First-principles data

Crystal & Space group & System & Functional & Remark & Energy of substitution [eV] \\
\hline
Al2LaO6Y & R32 & Ba_Y center, 1 out of 4 & r²SCAN & - & 4.5 \\
BiCl6Li & R-3 & Na_Li center, 1 out of 4 & SevenNet-l3i5+D3(BJ) (machine-learned potential) & - & -0.1 \\
ordered InP0.2As0.8 & Cm & Te_As center (site 1 of 4), 1 out of 12 & LDA & doubtful: it includes the strain energy of another functional's geometry & 0.2 \\
AlInN4Sc2 & P2/m & Sn_Al center, 1 out of 4 & SevenNet-l3i5 (machine-learned potential) & - & 2.9 \\
As2SrZn2 & P-3m1 & Si_As center, 1 out of 12 & PET-MAD-S 1.6+D3(BJ) (machine-learned potential) & - & 1.9 \\
MoSeTe & P-6m2 & Nb_Mo center (next to 6 Se), 1 out of 8 & rev-vdW-DF2 & - & -0.8 \\
hexagonal close-packed Cd & - & In_Cd center, 1 out of 36 & PBE & - & 0.2 \\
SiGe & P3m1 & As substituting for Ge (site 2 of 6), 1 in 18 & LDA & - & 0.5 \\